Simulation summary

Mn solutes at the symmetric Σ3 (111)[11̄0] tilt boundary in bcc Mo, Mo-site substitution, solute areal density 5.82 nm⁻²
functional: LDA + Landauer transport
remark: the same calculation in r2SCAN missed its lab check on pure metals' clean boundaries; the functionals differ widely on the added resistance; what a magnetic solute adds depends strongly on the functional; the functionals differ on the solute's moment; may not be converged; its magnetic state is unsure
Δγ_GB (specific resistance change from the clean GB): 0.332 fΩ m²
resistance-area product: 1.09 fΩ m²
electron reflection coefficient R (mean): 58.0 %
Landauer conductance per unit area: 0.5320 ×10¹⁵ S/m²

O solute at the Cu Σ5(210)[001] STGB (fcc), interstitial occupancy, solute areal density of 7.0×10¹⁴ cm⁻²
functional: LAK + Landauer transport
remark: the same calculation in r2SCAN missed its lab check on pure metals' clean boundaries
Δγ_GB (specific resistance change from the clean GB): 1.16 fΩ m²
resistance-area product: 1.31 fΩ m²
electron reflection coefficient R (mean): 60.1 %
Landauer conductance per unit area: 0.4598 ×10¹⁵ S/m²